Calculated properties

DFT-r2SCAN run on O-doped AlSb (F-43m, 2.7×10²⁰ cm⁻³, 1.56% of Sb sites substituted), periodic neutral doping, host r2SCAN-rVV10 lattice, site symmetry 3m, without spin-orbit coupling (remark: not checked against measurements) finished: shift of the valence band maximum on doping, referenced to the host atomic cores = -0.009 eV, valence-band-edge spectral weight after doping = 78 %, percentage contribution of oxygen to the valence band maximum (VBM) = 0.4 %, valence band edge spin splitting (minority minus majority) = -0.009 eV, change in CBM energy due to doping, with the host atom cores as reference = 0.010 eV, spectral weight retained by the conduction band edge = 88 %
DFT-r2SCAN run on S at the Σ5 (210)/[001] symmetric tilt GB in body-centred cubic W, solute concentration at the boundary of 1 atom/0.90 nm² (remark: only its sign was checked against measurements) finished: Rice-Wang ΔW_sep per solute, most favorable free-surface site on either side of the fracture (< 0 embrittling) = -2.65 eV, change in work of separation per unit area (solute at its most stable site on either fracture surface) = -0.47 J m-2
ωB97M-V/SMD//B3LYP-D4 run on aqueous cleavage of the Si-B bond of SiF3-BH3⁻ (a cluster model of boron-doped silicon) by water, associative pathway in pure water, 3 extra explicit H2O (remark: this method missed its lab check) finished: maximum Gibbs energy rise from the reactants or any minimum to a later transition state at 25 °C = 141.1 kJ mol⁻¹, decadic logarithm of the Eyring–Polanyi rate per bond in s⁻¹ at 25 °C in neat water = -11.9
HSE06 on r2SCAN geometries run on interstitial Ni in amorphous GeS2, q = 0, ensemble mean over amorphous models, lowest-energy site in each (remark: not checked against measurements; a learned potential made the glass; the guest binds to a flaw of the glass in some cells; the glass settled further in some cells) finished: solution energy referenced to the isolated Ni atom = -3.97 eV
DFT-r2SCAN run on copper dialuminide (I4/mcm), freestanding (110) thin film (t = 4.8 nm), atomic layers: 45, termination: Al on both faces, as-cut spacing to next Al layer: 1.35 Å, temperature: 300 K, transport direction: [001], projection: atomic spheres finished: ballistic conductance projected onto layer 43 from the top (Cu), normalised to the total = 5.0 %, ballistic conductance projected onto layer 44 from the top (Al), normalised to the total = 0.9 %, ballistic conductance projected onto layer 45 from the top (Al), normalised to the total = 2.1 %
DFT-HSE06 run on interstitial H near the interface of SiO2 on GaN(1-100), 0.9 Å into the amorphous SiO2 from interface 2, bonded to 1 O at charge +1, bonded to 1 Si at charge -1 (remark: one site in one model; shallow levels aren't counted; its depth differs with its charge) finished: stable charge state q at EF = EV (GaN) = 1 e, thermodynamically stable charge state at EF = E_CBM in GaN = -1 e
HSE06 on r2SCAN geometries run on In2O3 (amorphous), O atom (bonded to 4 In; 3.43 Å from the defect) at interstitial H (charge +1; as a hydroxyl; nearest metals In at 2.5 Å, In at 2.6 Å, In at 2.6 Å, In at 3.0 Å and In at 3.4 Å) (remark: such values missed their lab check; a learned potential made the glass) finished: ¹⁷O quadrupole coupling constant (C_Q) = 1.26 MHz
RPBE run on Mg diffusion along the coincidence interface of Mo(001) with TiN(001), 8:9 supercell match, relative rotation 45°, with the strain (-0.7% and -0.7%) applied to TiN (remark: the same calculation in r2SCAN missed its lab check; an idealized interface) finished: migration energy of the Mg–vacancy pair on Mo sites along [010] = 1.68 eV, migration energy of the Mg–vacancy pair on Mo sites along [-100] = 1.68 eV, barrier to magnesium migration by an interstitial or interstitialcy mechanism along [010] = 1.72 eV, barrier to magnesium migration by an interstitial or interstitialcy mechanism along [-100] = 1.72 eV
DFT-r2SCAN run on HfZrO4 (Pc), Mg on Hf's site next to Y on Zr's site, polar orthorhombic phase, Hf and Zr in alternate (001) planes, charge -1 (remark: such values missed their lab check) finished: ΔEB(O 1s) w.r.t. perfect bulk (initial-state approx., 1 atom, 3.1 Å from defect center) = -0.47 eV, ΔEB(O 1s) w.r.t. perfect bulk (initial-state approx., 1 atom, 3.3 Å from defect center) = -0.57 eV, ΔEB(O 1s) w.r.t. perfect bulk (initial-state approx., 1 atom, 3.4 Å from defect center) = -0.35 eV, ΔEB(O 1s) w.r.t. perfect bulk (initial-state approx., 1 atom, 3.6 Å from defect center) = -0.04 eV, ΔEB(O 1s) w.r.t. perfect bulk (initial-state approx., 1 atom, 3.7 Å from defect center) = -0.24 eV, ΔEB(O 1s) w.r.t. perfect bulk (initial-state approx., 1 atom, 3.8 Å from defect center) = -0.41 eV
rev-vdW-DF2 run on CHCHCHCHCH adsorbed on Ir(100) (remark: some starts fell apart, so it may be short-lived) finished: smallest bond length between C of the adsorbate and Ir of the surface = 2.03 Å, longest C-C bond length in the adsorbate = 1.51 Å
PBEsol with a finer k-mesh on r2SCAN+rVV10 geometries run on shorted capacitor of polar (Pca21) Hf0.5Zr0.5O2 (001) on Ti-ended TiN(111) and under Ir(111), 8 cation planes thick, ordered alloy, rock-salt TiN and fcc Ir strained to fit the film, abrupt single-domain model, polarization counted from cubic fluorite, polarized toward the top interface (remark: the same calculation in HSE06 missed its lab check; the top electrode is strained by up to 6.9%) finished: EC − EF at the interface that the polarisation points away from = 0.95 eV, electron Schottky barrier height with polarization pointing toward the interface = 2.60 eV, φBp at the interface where P points from the electrode into the film = 3.14 eV, hole Schottky barrier height with polarization pointing toward the interface = 1.49 eV
RPBE run on 6-atom Zn nucleus on a Rh(111) substrate, adsorption only, no surface reaction (remark: the same calculation in r2SCAN+rVV10 missed its lab check; a larger cell may hold a lower, longer shape) finished: heaped or upright minus flat-lying energy difference = 0.73 eV
LAK on r2SCAN geometries run on amorphous In-Ga mixed oxide with a molar In-to-Ga ratio of 2:1, O atom (bonded to 1 In and 2 Ga; 3.01 Å from the defect) at interstitial H (charge -1; as a hydroxyl; nearest metals Ga at 2.4 Å, In at 2.7 Å, In at 2.8 Å, Ga at 2.8 Å and In at 3.0 Å) (remark: such values missed their lab check; a learned potential made the glass; it may ionize in a larger cell; metals trap two of the electrons, and in HSE06 such forms are almost never as stable as charge +1) finished: ¹⁷O quadrupole coupling constant (C_Q) = 4.75 MHz
DD-RSH-CAM run on tetragonal perovskite lead titanate, Au_Pb finished: minimum Au–O interatomic distance in charge state +1 = 1.96 Å, Au dopant offset from the lattice site at q = +1 = 1.34 Å, minimum Au–O interatomic distance in charge state -1 = 2.62 Å, Au dopant offset from the lattice site at q = -1 = 0.09 Å
rev-vdW-DF2 run on CO adsorbed on Si-terminated NiSi2(111) precovered with 7.8 CO per nm², cell cross-section 1.15 nm^2 (remark: the surface itself rearranges; an adsorbed state may be short-lived; the layer has a lower arrangement that the search missed; the layer is metastable) finished: smallest bond length between C of the adsorbate and Si of the surface = 1.88 Å, smallest bond length between C of the adsorbate and Ni of the surface = 2.08 Å, smallest bond length between O of the adsorbate and Si of the surface = 1.72 Å, d_C–O of the adsorbed species = 1.41 Å
DFT-r2SCAN run on rutile tin dioxide, Sb_Sn, most favourable atomic arrangement for each defect charge (remark: not checked against measurements) finished: Ω_rel for q = +1 with EF at the valence-band maximum = -2.8 Å3, relaxation volume in charge state +1 with the Fermi level at the conduction band minimum = 5.7 Å3, rate of change of the formation energy with equibiaxial tensile strain in (001), charge +1, Fermi level at the top of the valence band = 46 meV/%, slope of defect formation energy vs. tensile strain, uniaxial stress along [100], charge +1, Fermi level at the valence band edge = 9 meV/%
DFT-HSE06 run on wurtzite aluminum nitride, nearest-neighbor Li_Al–Li_Al pair, charge -1, spin 1/2, about C1 symmetry, nucleus: N with 4 Al at 1.89 to 1.90 Å, 2.83 Å from the atom with the most spin (remark: the ground state is unsure) finished: atomic p spin population ρp (PAW sphere) = 0.018 electrons
r2SCAN ΔSCF on r2SCAN+rVV10 geometries run on pristine InAs (110) facet, S atom (in SH; bonded to H, and to In of the surface) of the adsorbed product of the step H2S → SH* + H* (H2S dissociates at a bond to H), surface coverage 0.64 nm⁻² (remark: not checked against measurements; the product may have lower forms) finished: S 2p3/2 XPS peak shift in binding energy, referenced to S with 2 bonded H neighbours in H2S vapour = -4.19 eV, initial-state contribution to the S 2p3/2 core-level shift relative to S bonded to 2 H in gas-phase H2S = -0.98 eV, final-state contribution to the S 2p3/2 core-level shift relative to S bonded to 2 H in gas-phase H2S = -3.21 eV
r2SCAN+rVV10 run on bare Mo(110), gain peak (mostly the antisymmetric deformation of CH3 bonded to Al and Mo) in the infrared difference spectrum (after less before, reacting groups only, field normal to the surface, 20 cm-1 line width) of the step AlHMe2 → AlMe2* + H*, 1.1 nm² cell (remark: such values missed their lab check in r2SCAN+rVV10; the product may have lower forms) finished: wave number (harmonic) = 1420 cm-1
r2SCAN+rVV10 run on one S atom on free-standing pristine graphene (remark: r2SCAN+rVV10 missed the one such barrier measured; bonds of the sheet break open; the atom probably desorbs more easily than it passes) finished: barrier to cross the sheet from the site where it first adsorbs = 9.58 eV
BEEF-vdW on rescaled rev-vdW-DF2 geometries run on Ir substituted for a single top-layer Si atom at the Mo/Si-terminated (110) face of the tetragonal phase of MoSi2 (remark: the same calculation in rev-vdW-DF2 missed its lab check on pure metals) finished: E_sub (Ir replacing Si, solid Ir and Si as references) = -0.24 eV, E_seg (vs. equivalent site 4.5 Å deep, negative when this site is preferred) = -3.08 eV
ωB97M-V/SMD//B3LYP-D4 run on third transition state in the aqueous cleavage of the Si-O bond of Si(OH)2F-OH by water, 3 further explicit waters, in pure water, associative path; at this point: H transfer finished: Si-O WBO (bond to leaving group) = 0.49, central Si atomic charge (IAO) = 1.92 e, IAO charge on the leaving O = -0.81 e
a mean-field microkinetic model on RPBE//rev-vdW-DF2 (worse than guessing on published processes) run on thermal ALD of RhAl on Al/Rh-terminated RhAl(110) from RhCp(CO)2, then Al(CH3)3, doses: 10 Pa for 2 s then 100 Pa for 10 s, with 5 s purges (remark: this model missed its lab check; the model has no sink for the precursor's carbon, so any that stays limits growth; no growth of RhAl, with solid C favoured; that may be false, as this functional puts deposition too far uphill) finished: net Al growth per cycle at 200 °C = 0.00 atoms/nm², net Rh growth per cycle at 200 °C = 0.010 atoms/nm², net Al growth per cycle at 400 °C = 0.0074 atoms/nm², net Rh growth per cycle at 400 °C = 0.00 atoms/nm²
HSE06 on r2SCAN geometries run on amorphous In-Ga-Zn-O (In:Ga:Zn = 4:1:1), Zn atom (bonded to 4 O; 3.94 Å from the defect) at an O vacancy (charge +2; the missing O was bonded to 2 In and 1 Ga; nearest metals In at 2.5 Å, Ga at 2.6 Å, In at 2.6 Å, In at 3.2 Å and In at 3.5 Å) (remark: such values missed their lab check; a learned potential made the glass) finished: ⁶⁷Zn C_Q = 7.9 MHz